Simulation summary

With optB86b-vdW on r²SCAN geometries, we obtain for a substitutional Bi impurity at the N site in V2N [P-31m] (the lowest of the inequivalent sites) (remark: not checked against measurements) a Bi impurity formation energy, referenced to bulk Bi and N2 of 10.75 eV.

With RPBE on r²SCAN geometries, we obtain for a substitutional Ta impurity at the Nb site in NbN [P-6m2] (rich limits set by the pure elements or spontaneous vacancies, ignoring other compounds) (remark: not checked against measurements) a defect formation energy of dissolved Ta, Nb-rich chemical potentials, bulk Ta reference of 0.00 eV and a defect formation energy of dissolved Ta, N-rich chemical potentials, bulk Ta reference of -1.91 eV.

With RPBE on r²SCAN geometries, we obtain for a substitutional Re impurity at the Mo site in MoP [P-6m2] (rich limits set by the pure elements or spontaneous vacancies, ignoring other compounds) (remark: not checked against measurements) a defect formation energy of dissolved Re, Mo-rich chemical potentials, bulk Re reference of 0.86 eV and a defect formation energy of dissolved Re, P-rich chemical potentials, bulk Re reference of -0.40 eV.

Calculations on a substitutional Pd impurity at the Si site in TiSi [Pnma] with PBEsol on r²SCAN geometries (remark: not checked against measurements) yield a dissolution energy of Pd with elemental bulk Pd and Si as reference states of 1.29 eV.

Calculations on interstitial Ga in amorphous ZrO2 (charge +1, Fermi level at mid-gap, mean over cells' lowest sites) with r2SCAN (remark: not checked against measurements; a learned potential made the glass) yield a dissolution energy relative to bulk Ga of 0.31 eV and an E_sol (ref. free Ga atom) of -2.53 eV.

Calculations on Os on Si's site in Ni2Si [Pnma] (rich limits set by the pure elements or spontaneous vacancies, ignoring other compounds) with RPBE on r²SCAN geometries (remark: not checked against measurements) yield a defect formation energy of dissolved Os, Ni-rich chemical potentials, bulk Os reference of 1.76 eV and a defect formation energy of dissolved Os, Si-rich chemical potentials, bulk Os reference of 3.31 eV.

With r²SCAN on r²SCAN+rVV10 geometries, we obtain for one NH3 molecule in amorphous As2Se3 (at one cell's lowest site, centred 2.56 Å from the nearest atom of the undisturbed glass, closest contact N to As 2.50 Å) (remark: not checked against measurements; a learned potential made the glass) an E_sol (vs. free gas, < 0 if bound) of -0.31 eV.

Calculations on interstitial Pd in amorphous Ni50Ta50 (relaxed from the largest voids, mean over sites) with RPBE on r²SCAN geometries (remark: not checked against measurements; a learned potential made the glass) yield a dissolution energy relative to bulk Pd of 0.22 eV and a solution energy at the easiest hop's saddle against bulk Pd of 1.80 eV.

With RPBE on r²SCAN geometries, we obtain for a substitutional Sn impurity at the Ni site in Al3Ni2 [P-3m1] (rich limits set by the pure elements or spontaneous vacancies, ignoring other compounds) (remark: not checked against measurements) a defect formation energy of dissolved Sn, Ni-rich chemical potentials, bulk Sn reference of 2.97 eV and a defect formation energy of dissolved Sn, Al-rich chemical potentials, bulk Sn reference of 1.48 eV.

With r2SCAN, we obtain for interstitial Sb in amorphous Pd80Si20 (relaxed from the largest voids, mean over sites) (remark: not checked against measurements; a learned potential made the glass) a dissolution energy relative to bulk Sb of -0.24 eV and a solution energy at the easiest hop's saddle against bulk Sb of 0.64 eV.

Calculations on V on Ta's site in Ta2C [P-3m1] with r2SCAN (remark: not checked against measurements) yield a dissolution energy of V with elemental bulk V and Ta as reference states of 0.51 eV.

With RPBE on rescaled r²SCAN geometries, we obtain for P trapped at a vacancy of N in TiN [Fm-3m] (P next to 6 Ti, including the vacancy's formation, P taken from P2 gas, removed N referred to the pure element) (remark: not checked against measurements) an E_sol (no ZPE) of 2.99 eV and an energy of solution corrected for zero-point vibrations using r2SCAN frequencies of 3.05 eV.

Calculations on Ge on Si's site in IrSi [Pnma] with PBEsol on r²SCAN geometries (remark: not checked against measurements) yield a dissolution energy of Ge with elemental bulk Ge and Si as reference states of 0.80 eV.

Calculations on a substitutional Sc impurity at the Al site in Al2Cu [I4/mcm] with r2SCAN (remark: not checked against measurements) yield a dissolution energy of Sc with elemental bulk Sc and Al as reference states of -0.84 eV.

With PBEsol on r²SCAN geometries, we obtain for a substitutional Sn impurity at the Ti site in Ti2CN [I41/amd] (an ordered alloy) (remark: not checked against measurements) a dissolution energy of Sn with elemental bulk Sn and Ti as reference states of 6.49 eV.

With PBEsol on r²SCAN geometries, we obtain for a substitutional Cd impurity at the N site in Ta2N [P-31m] (the lowest of the inequivalent sites, rich limits set by the pure elements or spontaneous vacancies, ignoring other compounds) (remark: not checked against measurements) a defect formation energy of dissolved Cd, Ta-rich chemical potentials, bulk Cd reference of 7.30 eV and a defect formation energy of dissolved Cd, N-rich chemical potentials, bulk Cd reference of 10.47 eV.

With r2SCAN, we obtain for S trapped at a vacancy of Ru in RuO2 [P42/mnm] (S next to 3 O, including the vacancy's formation, S taken from S2 gas, removed Ru referred to the pure element) (remark: not checked against measurements; run without spin, though r2SCAN would give the crystal moments) an E_sol (no ZPE) of 2.09 eV and an E_sol (with ZPE) of 2.16 eV.

Calculations on a substitutional K impurity at the Rh site in AlRh [Pm-3m] with r2SCAN (remark: not checked against measurements; may not be converged with the cell's size) yield a dissolution energy of K with elemental bulk K and Rh as reference states of 7.32 eV.

Calculations on a substitutional Bi impurity at the Ni site in NiSi2 [Fm-3m] with optB86b-vdW on r²SCAN geometries (remark: not checked against measurements) yield a dissolution energy of Bi with elemental bulk Bi and Ni as reference states of 6.65 eV.

Calculations on a substitutional Zn impurity at the Si site in ZrSi2 [Cmcm] (the lowest of the inequivalent sites) with RPBE on r²SCAN geometries (remark: not checked against measurements) yield a dissolution energy of Zn with elemental bulk Zn and Si as reference states of 0.17 eV.

Calculations on interstitial Co in amorphous GeS2 (charge -1, Fermi level at mid-gap, mean over cells' lowest sites) with HSE06 on r²SCAN geometries (remark: not checked against measurements; a learned potential made the glass; the guest binds to a flaw of the glass in some cells) yield an E_sol (ref. free Co atom) of -3.77 eV.

With RPBE on r²SCAN geometries, we obtain for a substitutional Cu impurity at the Ru site in RuSi [Pm-3m] (remark: not checked against measurements) a dissolution energy of Cu with elemental bulk Cu and Ru as reference states of 2.43 eV.

Calculations on a substitutional Sb impurity at the C site in AlV2C [P63/mmc] with r2SCAN (remark: not checked against measurements) yield a heat of solution of antimony (references: bulk Sb, diamond-phase carbon) of 8.76 eV.

With PBEsol on r²SCAN geometries, we obtain for V on Ti's site in TiSi2 [Fddd] (remark: not checked against measurements) a dissolution energy of V with elemental bulk V and Ti as reference states of 0.30 eV.